Computed values

Q: What does DFT-PBEsol give for the (11-20) rhombohedral ordered Cd$_{0.5}$Zn$_{0.5}$Se surface (space group R3m) (4.1 Å film)?
A: The electron affinity (EA) is 3.67 eV.

Q: What does DFT-PBEsol give for cubic Tl$_{3}$Th (space group Pm-3m) (remark: doubtful)?
A: The DOS near E$_{F}$ (about ±0.2 eV) is 0.719 states/eV per atom and the average v$_{F}$ is 5.269 10⁵ m/s.

Task: estimate the DFT-PBEsol result for the (100) orthorhombic ordered VSe$_{0.5}$S$_{0.5}$ surface (space group Pmmn) (9.6 Å film).
Answer: work function φ 4.31 eV

Q: What does DFT-PBEsol give for the (0001) surface plane of rhombohedral scandium(III) oxide (Sc$_{2}$O$_{3}$) (space group R-3c) (7.1 Å film)?
A: The electron affinity (EA) is 3.60 eV.

Q: What does SevenNet-0 (machine-learned potential) give for the (11-20) L11 PtCo surface (6.7 Å film)?
A: The surface formation energy is 2.15 J/m².

Q: What does HSE06@PBE give for the neutral Ca self-interstitial in trigonal CaSbAsO$_{6}$ (space group P312) (27-atom cell)?
A: The calculated occupied-unoccupied gap is 2.608 eV.

Task: estimate the DFT (LDA) result for a 2D form of rhombohedral scandium trichloride (ScCl$_{3}$) (space group R-3) (2 layers).
Answer: ionization potential (IP) 8.30 eV

Task: estimate the DFT-PBE result for cubic Yb$_{4}$S$_{3}$O (space group Pm-3m).
Answer: electron effective mass m* 0.37 m₀